- AsSb$_{2}$Se [Cm]: r2SCAN+rVV10 minimum Sb–As interatomic distance 2.68 Å, minimum Sb–Se interatomic distance 2.82 Å
- Ba$_{4}$O$_{10}$Zr$_{3}$ [I4/mmm]: r2SCAN meta-GGA minimum Zr–O interatomic distance 2.09 Å, minimum Ba–O interatomic distance 2.64 Å
- 2H-gallium phosphide: r2SCAN meta-GGA minimum Ga–P interatomic distance 2.36 Å
- As$_{3}$SbSe$_{6}$ [P2$_{1}$/m]: r2SCAN+rVV10 minimum As–Se interatomic distance 2.40 Å, minimum Sb–Se interatomic distance 2.67 Å
- FeNiO$_{5}$P [Pnma]: r2SCAN+U minimum P–O interatomic distance 1.52 Å, minimum Fe–O interatomic distance 1.89 Å, minimum Ni–O interatomic distance 2.04 Å
- breyite (CaSiO3) [P-1]: r2SCAN meta-GGA minimum Si–O interatomic distance 1.59 Å, minimum Ca–O interatomic distance 2.28 Å
- AgAtCd$_{2}$O$_{6}$ [R3]: r2SCAN meta-GGA minimum At–O interatomic distance 2.06 Å, minimum Cd–O interatomic distance 2.22 Å, minimum Ag–O interatomic distance 2.28 Å
- Ca2LaMn2O7 [Cmcm]: r2SCAN meta-GGA minimum Mn–O interatomic distance 1.86 Å, minimum Ca–O interatomic distance 2.24 Å, minimum La–O interatomic distance 2.46 Å